r²SCAN gives SnIr$_{4}$La$_{2}$Si$_{3}$ (space group P-4m2) a density of states at the Fermi level of 0.42 per eV per atom. r²SCAN predicts that Ir$_{6}$Ni$_{5}$V (space group Immm) has a density of states at the Fermi level of 0.93 per eV per atom.